Calculated properties

tetragonal AgCd2AlSe4 (space group I-42m) / PBEsol, with the gap widened to HSE06's / electronic dielectric constant with a scissor shift to the HSE06 band gap: 6.1 / ε_static (Eg widened to the HSE06 value): 9.4
YRh2B2C (space group I4/mmm), (213) surface / r2SCAN meta-GGA / surface energy: 1.9 J m-2
orthorhombic UNiGe (space group Pnma) / Meep, on r2SCAN / WGP extinction ratio at 365 nm: 30.8 dB / wire-grid transmittance T at λ = 365 nm: 65 %
monoclinic HfSnO4 (space group P2/c) / HSE06 hybrid DFT / theoretical smallest direct gap: 5.33 eV
rhombohedral Fe4CoAl2 (space group R-3m) / r2SCAN meta-GGA / G-modulus: 80 GPa / modulus of elasticity: 205 GPa
monoclinic LiTi(HAsO4)(AsO4) (space group Pc), temperature: 300 / r2SCAN+U / phonon thermal conductivity in the c direction at 300 K from the BTE with r2SCAN+U force constants: 1.75 W/mK
monoclinic ordered Cd0.5Zn0.5Te0.75Se0.25 (space group C2) / HSEsol / ε∞: 7.13 / lowest zone-center optical phonon frequency: 46 cm^-1 / highest zone-centre phonon wavenumber with the longitudinal-optical (LO) correction: 221 cm^-1
tetragonal CuCoBr4 (space group I-4) / r2SCAN meta-GGA / theoretical bandgap: 0.3 eV
AgCuCdSiSe4 (space group I-4) / AMSET without the carriers' screening of phonons (r2SCAN's bands fitted to HSE06's, with spin-orbit coupling) / n-type carrier mobility at 600 K computed with AMSET: 173 cm²/(V s) / maximum n-type power factor at 600 K (AMSET): 5.3 μW/(cm K²) / AMSET thermopower at n = 10¹⁹ cm⁻³ and T = 600 K: -159 uV/K / ZT at optimal n-type doping (T = 600 K, assumed κL): 0.26 / AMSET-calculated n-type mobility at 600 K along the axis with the second-highest mobility: 174 cm²/(V s) / electron POP scattering rate at 600 K (undoped crystal): 60.4 per ps
monoclinic Ga2Ge2O7 (space group P2_1/c) / HSE06 hybrid DFT / theoretical smallest direct gap: 4.55 eV / theoretical band-gap energy (incl. SOC): 4.55 eV
monoclinic PbGeS3 (space group P2_1/c) / r2SCAN+rVV10 / total magnetic moment per atom: 0.0 Bohr magnetons per atom
monoclinic Cu2CdSiSeS3 (space group Cm) / r2SCANh / theoretical smallest direct gap: 1.97 eV / theoretical band-gap energy (incl. SOC): 1.96 eV / D_calc: 4.62 g/cm^3 / formation energy ΔEcp relative to the most competing phases: 7 meV/atom
orthorhombic ruthenium tetraboride (space group Pmmn) / r2SCAN meta-GGA / G-modulus: 207 GPa / modulus of elasticity: 498 GPa
tetragonal ZrNi4P2 (space group P4_2/mnm) / r2SCAN meta-GGA / r2SCAN London penetration depth λL in the clean limit, including any SOC correction: 70 nm / ξ_clean (r²SCAN, incl. spin-orbit coupling correction, if any): 360 nm / electron–phonon coupling constant times mean square phonon energy (r2SCAN, including any spin–orbit correction): 279 meV² / logarithmic moment ω_log of the Eliashberg spectral function at the r2SCAN level, after any spin-orbit correction: 21.7 meV
tetragonal KLa5Te8 (space group I-4) / HSE06 hybrid DFT / V/N: 33 Å³/atom
monoclinic Ag2Te2S (space group C2/m) / r2SCAN+rVV10 / E_f: 0.0 eV/atom
orthorhombic LiSc2O3 (space group Immm) / r2SCAN meta-GGA / bulk modulus: 160 GPa
La2TiO5 (space group Pnma) / HSE06 hybrid DFT / theoretical smallest direct gap: 5.33 eV / D_calc: 5.47 g/cm^3 / formation energy ΔEcp relative to the most competing phases: -38 meV/atom [observed: density 5500 kg/m³]
orthorhombic Zr2TiN (space group Immm) / r2SCAN meta-GGA / E_f: -1.0 eV/atom
tetragonal Tm2CoIn8(113) (space group P4/mmm), no spin / DFT (PBEsol) / WF: 4.2 eV
cubic Ta6IrAu (space group Pm-3) / r2SCAN, intrinsic part, bands filled at 300 K / collinear spin Hall conductivity from r2SCAN with spins parallel to the spin current: 66 ħ/e S/cm / spin Hall conductivity (r2SCAN): -460 ħ/e S/cm
cubic lanthanum stannate (space group Fd-3m), temperature: 300 / HSE06 hybrid DFT / lattice thermal cond. κ_latt ∥ c (T = 300 K, HSE06, Boltzmann eq.): 6.45 W/mK
monoclinic W3Sb2O12 (space group P2_1/c) / HSE06 hybrid DFT / theoretical smallest direct gap: 4.19 eV / theoretical band-gap energy (incl. SOC): 4.13 eV / D_calc: 6.22 g/cm^3 / formation energy ΔEcp relative to the most competing phases: 52 meV/atom
orthorhombic CaHfO3 (space group Pnma) / r2SCAN, from the elastic constants / vL (polycrystal): 6.61 km/s / shear-wave speed in the polycrystal: 3.81 km/s / Debye temperature (TD) derived from the elastic tensor: 539 K